Calculations on F on O's site next to Mg on Hf's site in monoclinic HfO2 (P21/c) (charge 0, spin 1/2, on the O site with 3 Hf at a mean 2.08 Å, about C1 symmetry, nucleus: O with 3 Hf at 2.04 to 2.18 Å, 2.64 Å from the atom with the most spin) with r2SCAN on HSE06 geometries (remark: this charge is never the stable one; in a test radical the isotropic part was over 25% off the all-electron value) yield an a_iso(¹⁷O) of -17.6 MHz and an electron–nuclear dipolar coupling constant T for ¹⁷O (A∥ = A_iso + 2T) of -13.6 MHz.
Calculations on a Ga-on-Zr substitution neighboring a Ta-on-Zr substitution in m-ZrO2 (charge -1, spin 1/2, about C1 symmetry, nucleus: O with 1 Ga at 2.07 Å, 2 Zr at 2.17 to 2.42 Å and 1 Ta at 2.22 Å, 2.22 Å from the atom with the most spin) with HSE06 yield an a_iso(¹⁷O) of 0.16 MHz, an electron–nuclear dipolar coupling constant T for ¹⁷O (A∥ = A_iso + 2T) of -3.24 MHz, an eQV_zz/h at the ¹⁷O nucleus of -2.53 MHz, a quadrupolar asymmetry parameter ηQ of 0.71, a Voronoi spin population of the atom of 0.029 electrons and a p-projected spin magnetization within the atom's PAW sphere of 0.005 electrons.
Calculations on F on O's site next to W on Hf's site in HfZrO4 (Pc) (polar orthorhombic phase, Hf and Zr in alternate (001) planes, charge 0, spin 3/2, on the O site with 2 Hf and 1 Zr at a mean 2.11 Å, about C1 symmetry, nucleus: O with 2 Zr at 2.01 to 2.14 Å and 1 W at 2.06 Å, 2.06 Å from the atom with the most spin) with r2SCAN on HSE06 geometries (remark: in a test radical the isotropic part was over 25% off the all-electron value) yield an a_iso(¹⁷O) of -4.91 MHz and an electron–nuclear dipolar coupling constant T for ¹⁷O (A∥ = A_iso + 2T) of 1.91 MHz.
With HSE06, we obtain for a N-on-O substitution neighboring a Zr-on-Al substitution in corundum (Al2O3) (charge +1, spin 1/2, about C1 symmetry, nucleus: O with 4 Al at 1.87 to 2.00 Å, 2.73 Å from the atom with the most spin) an a_iso(¹⁷O) of -4.42 MHz, an electron–nuclear dipolar coupling constant T for ¹⁷O (A∥ = A_iso + 2T) of -3.38 MHz, an eQV_zz/h at the ¹⁷O nucleus of 2.29 MHz, a quadrupolar asymmetry parameter ηQ of 0.43, a Voronoi spin population of the atom of 0.018 electrons and a s-orbital spin population in the atom's PAW sphere of 0.001 electrons.
With r2SCAN on HSE06 geometries, we obtain for a F-on-O substitution neighboring a Mg vacancy in MgO (Fm-3m) (charge 0, spin 1/2, about C4v symmetry, nucleus: O with 5 Mg at 2.14 to 2.23 Å, with the most spin) (remark: HSE06, which gave the structure, may spread the hole too far; in a test radical the isotropic part was over 25% off the all-electron value) an a_iso(¹⁷O) of -76.8 MHz and an electron–nuclear dipolar coupling constant T for ¹⁷O (A∥ = A_iso + 2T) of -91.3 MHz.
Calculations on a Cr-on-Ge substitution in tetragonal GeO2 (charge -1, spin 3/2, about D2h symmetry, nucleus: O with 2 Ge at 1.84 to 1.86 Å and 1 Cr at 1.94 Å, 1.94 Å from the atom with the most spin, mean of 4 alike) with DD-PBE0 on HSE06 geometries yield an a_iso(¹⁷O) of 3.26 MHz, an electron–nuclear dipolar coupling constant T for ¹⁷O (A∥ = A_iso + 2T) of -1.42 MHz, an eQV_zz/h at the ¹⁷O nucleus of 6.95 MHz and a Voronoi spin population of the atom of 0.025 electrons.